Calculated properties

CaCuPtGe2 (I-4m2) | optB88-vdW | electronic DOS in a window of about ±0.4 eV centered on the Fermi energy: 0.444 states/eV per atom
orthorhombic Sn₂GeSiO₈ (#44) | MACE-MPA-0+D3(BJ) (machine-learned potential) | G_VRH: 91.51 GPa | Young's modulus (Voigt–Reuss–Hill average): 238.9 GPa | Poisson's ratio (Voigt–Reuss–Hill average): 0.306 | longitudinal wave speed c_L in a polycrystal: 7.309 km s⁻¹ | transverse acoustic velocity v_T in polycrystalline form: 3.867 km s⁻¹ | Debye temperature derived from elastic moduli: 586.9 K
cubic Ti₂MoPd (#225), (110) slab, slab thickness = 8.8 Å | HSE06 (remark: doubtful: it includes the strain energy of another functional's geometry) | surface formation energy: 2.4 J/m2
orthorhombic Hf₂Zn₂Ga (#65) | HSE06 | calculated energy gap: 0.0 eV
CoPtCu (I4mm), (100) surface, 10.6 Å film | PBEsol | surface formation energy: 2.3 J/m2
tetragonal Co₃Al (#139) | PET-OMat-S (machine-learned potential) | G_VRH: 65.23 GPa | Young's modulus (Voigt–Reuss–Hill average): 174.8 GPa | elastic stiffness constant C11: 318.9 GPa | elastic stiffness constant C12: 58.80 GPa | elastic stiffness constant C13: 167.8 GPa | elastic stiffness constant C33: 211.3 GPa
orthorhombic CaRhFeP₂ (#22) | optB86b-vdW | electronic DOS in a window of about ±0.4 eV centered on the Fermi energy: 0.534 states/eV per atom
orthorhombic Ta₂NbMoS₈ (#25), bromine atom occupying a sulfur lattice site (Br_S) (next to 2 Mo and 1 Ta), 1 out of 16 | TASK | electronic DOS in a window of about ±0.4 eV centered on the Fermi energy: 0.380 states/eV per atom
rhombohedral SnSbAs₂ (#160), cadmium atom occupying an antimony lattice site (Cd_Sb), 1 out of 7 | HSE06 (remark: doubtful: it includes the strain energy of another functional's geometry) | ΔE_sub: 0.0 eV
trigonal FeCo₈Ni₃ (#162), neutral nickel-on-cobalt antisite (Ni_Co) (next to 8 Co, 1 Fe and 3 Ni), vs. pure elements, 36 atoms/cell | r²SCAN | defect formation enthalpy ΔH_f: 0.1 eV
rhombohedral HgZn₄S₂Te₃ (#160), neutral tellurium-on-mercury antisite (Te_Hg), 40-atom supercell | r²SCAN | total magnetization of the cell: 2 μB | maximum local spin moment: 0.571 μB
Ta3Sn (P4/mmm) | r²SCAN+rVV10 | electronic DOS in a window of about ±0.4 eV centered on the Fermi energy: 0.647 states/eV per atom
monoclinic Ca₂SnSiO₆ (#12) | r²SCAN+D3(BJ)-ATM | harmonic mean of the directional hole effective masses: 2.076 m0 | largest normal-mode wavenumber at the simulation cell's Brillouin-zone center: 767.1 cm^-1
orthorhombic Ag₂SnS₂Se (#36), (100) slab, slab thickness = 18.3 Å | vdW-DF3-opt1 (remark: doubtful: it includes the strain energy of another functional's geometry) | surface formation energy: 0.3 J/m2
hexagonal RuIr (#187), (112̄0) slab, slab thickness = 6.8 Å | HSE12s | electronic DOS in a window of about ±0.2 eV centered on the Fermi energy: 0.960 states/eV per atom
Nb4O5 (P42/nmc), La substituting for Nb, 1 in 16 | HSE06 | electronic DOS in a window of about ±0.4 eV centered on the Fermi energy: 0.169 states/eV per atom
tetragonal ZrPdIn₅ (#123), neutral missing palladium atom (v_Pd), vs. pure elements, 28 atoms/cell | HSE06 (remark: doubtful: it includes the strain energy of another functional's geometry) | defect formation enthalpy ΔH_f: 1.7 eV
monoclinic ordered Sn₀.₂Ge₀.₆Si₀.₂ (#8), neutral missing germanium atom (v_Ge) (next to 3 Si and 1 Sn), 30-atom supercell | r²SCAN | electronic DOS in a window of about ±0.4 eV centered on the Fermi energy: 0.204 states/eV per atom
orthorhombic FeCu₄Se₂S₂ (#42) | r²SCAN | electronic DOS in a window of about ±0.4 eV centered on the Fermi energy: 0.348 states/eV per atom | spin polarisation of the electronic states near the Fermi level: 57.56 % | maximum local spin moment: 3.298 μB | ΔE_mix vs. I4̄2m FeCu₄S₄ and I4̄2m FeCu₄Se₄: 3.852 meV/atom
chalcopyrite-type zinc tin antimonide | MACE-MPA-0 (machine-learned potential) | G_VRH: 16.08 GPa | Young's modulus (Voigt–Reuss–Hill average): 43.08 GPa | elastic stiffness constant C11: 54.38 GPa | elastic stiffness constant C12: 37.30 GPa | elastic stiffness constant C13: 39.25 GPa | elastic stiffness constant C33: 63.18 GPa
rhombohedral MgAl₁₀O₁₆ (#160), hydrogen atom occupying an oxygen lattice site (H_O) (site 1 of 8), 1 out of 16 | LDA | total magnetization of the cell: 0.983 μB | maximum local spin moment: 0.757 μB
cubic Mn₃Ge (#221), platinum atom occupying a germanium lattice site (Pt_Ge), 1 out of 8 | HISS | electronic DOS in a window of about ±0.4 eV centered on the Fermi energy: 0.427 states/eV per atom | spin polarisation of the electronic states near the Fermi level: -30.65 % | total magnetization of the cell: 84.09 μB | maximum local spin moment: 3.666 μB
monoclinic Cs₃RbPd₂Se₄ (#8) | HSE06 | K_0: 27 GPa
tetragonal Ca₂Ni₄ZnP₃ (#115), neutral missing calcium atom (v_Ca), 30-atom supercell | EV93 | electronic DOS in a window of about ±0.4 eV centered on the Fermi energy: 0.548 states/eV per atom
monoclinic Pt₃TaTeSe₇ (#6), freestanding sheet, 1L | rVV10 | electronic DOS in a window of about ±0.2 eV centered on the Fermi energy: 0.453 states/eV per atom
tetragonal RuAl₂ (#139), cobalt atom occupying an aluminum lattice site (Co_Al), 1 out of 32 | PBEsol+DMFT | maximum dynamically screened moment of a d shell in the paramagnetic state: 0.971 μB | max. instantaneous d moment: 1.580 μB
Ti5NbC2N4 (P3m1), neutral Nb-on-Ti antisite (site 4 of 5), 48-atom cell | PBEsol (remark: doubtful: the cells may differ in a second way, such as a distortion that only some of them made, so their differences needn't come from the stated change) | electronic DOS in a window of about ±0.4 eV centered on the Fermi energy: 0.328 states/eV per atom
Sr3Ca3HfO8 (C2/m) | MACE-MPA-0 (machine-learned potential) | K_0: 92 GPa
monoclinic Mg₃La₄Co₂ (#10), (110) slab, slab thickness = 13.2 Å | HSE03 | electronic DOS in a window of about ±0.2 eV centered on the Fermi energy: 0.689 states/eV per atom
ScCrO3 (Pnma), neutral O vacancy (site 2 of 2), 40-atom cell | RS-DDH (remark: not the ground state) | calculated largest eigenvalue gap in the neighborhood of the Fermi level: 1.465 eV | calculated gap between the highest occupied and lowest unoccupied levels: 1.465 eV | total magnetization of the cell: 24 μB | maximum local spin moment: 2.606 μB
cubic PtCuAl (#216), (110) slab, slab thickness = 8.2 Å | r²SCAN+SOC | WF: 4.6 eV
Mg5Zn (R32), neutral Zn vacancy, 48-atom cell | r²SCAN+D3(BJ) (remark: doubtful) | electronic DOS in a window of about ±0.4 eV centered on the Fermi energy: 0.306 states/eV per atom